Simulation summary

A surface Co atom (bonded to 9 Co, and to Br of the adsorbate; 0.1 Å above the adsorbate-free surface's top heavy atom; one of 3 alike) beside reacted HBr (split into Br (on Co) and H (on Co)) on pristine cobalt (0001) substrate (adsorbate coverage of 1.19 per nm²) was studied in RPBE ΔSCF on r2SCAN+rVV10 geometries (remark: other products may be lower; about the mean of a spin-split line), where its core-level Co 2p3/2 binding-energy shift (relative to the substrate's own line) equals -0.20 eV.